{"compound": "initially bare NiAl(110), after adsorbing 4.3 S per nm²", "system": "removal of one surface atom as Ni(g), 0.92 nm² cell", "method": "rev-vdW-DF2//r2SCAN+rVV10", "remark": "not checked against measurements; an upper bound", "energy of removal at the most favourable site found, using surface ligands where any are needed [eV]": 5.66}
{"compound": "the gas-phase reaction Si(CH3)3(OCH3) + Si(O)(OSiH3)2 → Si(CH3)3(OSi(OCH3)(OSiH3)2)", "system": "second reactant: a molecular model of a silanone, which is an Si=O; surface modeled: silica", "method": "PBE0-D3(BJ)//ωB97X-D3(BJ)", "remark": "not checked against measurements", "ΔH_rxn at 298 K [kJ/mol]": -329.1}
{"compound": "CH3O* adlayer on HfSi(210) (Si termination, b < c < a)", "system": "surface cell area 1.07 nm²", "method": "rev-vdW-DF2", "remark": "not checked against measurements; the surface itself rearranges", "mean energy of formation per adspecies at a surface density of 9.4 nm⁻², relative to CH4(g), H2O(g) and H2(g) [eV]": 0.13}
{"compound": "Ir atom occupying an Zr site in amorphous Ni50Zr50", "system": "unweighted average over sites", "method": "RPBE on r2SCAN geometries", "remark": "the same calculation in r2SCAN missed its lab check; a learned potential made the glass; some hops differ from the host atom's; only 1 site gave a value; sites were chosen for an easy hop of the host's atom", "activation energy offset from zirconium self-diffusion by vacancy hopping (migration energy difference minus vacancy binding energy) [eV]": 0.85}
{"compound": "α-Al2O3", "system": "O_i center, overall spin moment 0 μB when the defect charge is 0, 1 μB when it is -1", "method": "HSE", "remark": "one charge is never the lowest (negative U); such energies were too low in their lab check", "E_opt (vertical), electron photoionization to the conduction band from charge -1 [eV]": 6.55, "vertical emission energy for recombination of a valence band hole with the defect in charge state -1 [eV]": 1.56}
{"compound": "the gas-phase dissociative electron attachment e⁻ + InMe2Et → InMeEt + CH3⁻", "method": "r2SCAN-D4//ωB97X-D3(BJ)", "remark": "not checked against measurements", "0 K thermochemical limit for the reaction [eV]": 2.52}
{"compound": "polar orthorhombic (Pca21) HfO2 with Mg on 3.12% of the cation sites and compensating vacancies on 1.56% of the O sites", "system": "cell and ions relaxed to zero stress, single Hf31MgO63 SQS cell, single-domain state, 1 along the long axis, 3 along P measured from the fluorite phase", "method": "GGA-PBEsol", "remark": "not checked against measurements", "C44 [GPa]": 85, "C55 [GPa]": 83, "C66 [GPa]": 122}
{"compound": "Ir adatom on Ag(111)", "method": "RPBE", "remark": "the same calculation in r2SCAN+rVV10 missed its lab check on metal adatoms", "E_ads (vs. isolated atom, negative = bound) [eV]": -2.596}
{"compound": "bcc Mo", "system": "v_Mo center", "method": "r²SCAN", "remark": "the same calculation in PBEsol missed its lab check", "relaxation volume ΔV_rel [Å^3]": -6.0, "strain derivative of the formation energy under tensile biaxial strain in the (110) plane [meV/%]": 113, "formation energy change per unit tensile strain under [100] uniaxial stress [meV/%]": 52}
{"compound": "gas-phase reaction ScCl3(NHMe2) → ScCl3 + HNMe2", "method": "a collision-limit estimate on CCSD(T)//PBE0-D3(BJ)", "remark": "not checked against measurements", "log10(k∞,max/s⁻¹) at 200 °C": -2.4, "log10(k∞,max/s⁻¹) at 300 °C": 1.2, "log10(k∞,max/s⁻¹) at 400 °C": 3.7}
{"compound": "a-Ta2O5 (4.7 OH/nm²)", "system": "reaction O-H* + Ru(EtCp)(dmpd) → O-Ru(EtCp)* + Hdmpd (Ru(EtCp)(dmpd) = (2,4-dimethylpentadienyl)(ethylcyclopentadienyl)ruthenium), 1.27 nm² supercell", "method": "r2SCAN+rVV10", "remark": "this method missed its lab check on barriers; a lower path may exist; one patch of a glass that a learned potential made; the saddle may be that of another motion; the slab has a lower form", "surface reaction barrier starting from the adsorbed state [eV]": 0.70, "apparent activation energy relative to the separated reactants [eV]": -0.77}
{"compound": "elementary step Ti(N(CH3)2)2Cl2* + AlCl2* → Ti(N(CH3)2)2Cl* + AlCl3* over the Al-terminated (110) surface of Al3Ti", "method": "optB88-vdW//rev-vdW-DF2", "remark": "the same calculation in rev-vdW-DF2 missed its lab check", "reaction barrier referenced to the separately adsorbed reactants [eV]": 0.44}